Crystal  Symmetry  Method  Crystal density [g/cc]  Formation energy ΔE_cp relative to the most competing phases [meV per atom]  E_coh per atom [eV/atom]
TlHgSbTe3  Cmc21  r²SCAN+rVV10  7.85  19  2.43